First-principles data

Within r2SCAN, PtMg2Y in Cmcm is found to have a crystallographic density D_x of 6.34 g/cm³, a formation energy ΔE_cp relative to the most competing phases of 9 meV per atom, a cohesive energy of 4.06 eV per atom and a DOS at the Fermi level of 0.52 per eV per atom. RuGa2O6 in Pnnm was studied in r2SCAN, where its crystallographic density D_x equals 5.17 g/cm³, its formation energy ΔE_cp relative to the most competing phases equals 139 meV per atom and its cohesive energy equals 4.65 eV per atom. Zr2SbAsTe2 in Pmmn was studied in r2SCAN, where its crystallographic density D_x equals 7.20 g/cm³, its formation energy ΔE_cp relative to the most competing phases equals 38 meV per atom, its cohesive energy equals 4.51 eV per atom and its DOS at the Fermi level equals 0.15 per eV per atom. Within r2SCAN, fluorite-type platinum dialuminide in Fm-3m is found to have a crystallographic density D_x of 8.04 g/cm³, a formation energy ΔE_cp relative to the most competing phases of -30 meV per atom, a cohesive energy of 5.25 eV per atom and a DOS at the Fermi level of 0.38 per eV per atom. Measurements on it find a density of 7.963 g/cm³ (X-ray). Mo(NH3)4O(OH)·2H2O in Cm was studied in r2SCAN+rVV10, where its crystallographic density D_x equals 1.89 g/cm³, its formation energy ΔE_cp relative to the most competing phases equals 55 meV per atom and its cohesive energy equals 3.61 eV per atom. Within r2SCAN, V2Ir3O10 in P4_2/mnm is found to have a crystallographic density D_x of 9.03 g/cm³, a formation energy ΔE_cp relative to the most competing phases of 26 meV per atom, a cohesive energy of 5.55 eV per atom and a DOS at the Fermi level of 0.40 per eV per atom. CdC2Br2 in P-3m1 was studied in r2SCAN+D4, where its crystallographic density D_x equals 4.40 g/cm³, its formation energy ΔE_cp relative to the most competing phases equals 28 meV per atom and its DOS at the Fermi level equals 0.01 per eV per atom. La3BaAs3S in P3m1 was studied in r2SCAN, where its crystallographic density D_x equals 5.51 g/cm³, its formation energy ΔE_cp relative to the most competing phases equals 15 meV per atom, its cohesive energy equals 5.15 eV per atom and its DOS at the Fermi level equals 0.08 per eV per atom.